Crystal & Symmetry & Case & observed & Method & Result \\
\hline
SnGeO$_{4}$ & Cmmm, No. 65 & ε_[100] = +1.5%, uniaxial & - & PET-MAD-S 1.6 (machine-learned potential) & lowest optical phonon at the zone centre (negative if imaginary) 136.8 cm⁻¹ \\
InF$_{3}$ (indium fluoride) & Pm-3m, No. 221 & - & InF3 (R-3c): refractive index 1.453 (at 589 nm, only one index listed) & PBE & lowest optical phonon at the zone centre (negative if imaginary) 103.1 cm⁻¹; mean electronic relative permittivity 2.120; long-wavelength refractive index (mean over directions) 1.456; birefringence (extraordinary less ordinary index) 0.000 \\
TaW$_{5}$Mo$_{2}$ & Pm, No. 6 & - & - & EAM (force field) & lowest optical phonon at the zone centre (negative if imaginary) 81.81 cm⁻¹ \\
Sc$_{2}$InGaS$_{6}$ & Cm, No. 8 & - & - & SevenNet-l3i5 (machine-learned potential) & lowest optical phonon at the zone centre (negative if imaginary) 47.47 cm⁻¹ \\